Computed values

amorphous mixed oxide of indium, gallium and zinc in the atomic proportions 1:3:6, O atom (bonded to 1 Ga and 3 Zn; 3.11 Å from the defect) at interstitial H (charge -1; as H on metal; nearest metals Zn at 1.6 Å, Zn at 1.7 Å, Ga at 2.3 Å, Zn at 2.9 Å and Zn at 3.0 Å) | LAK on r2SCAN geometries (remark: such values missed their lab check; a learned potential made the glass; usually not the lowest form at this charge) | ¹⁷O QCC (C_Q) 1.29 MHz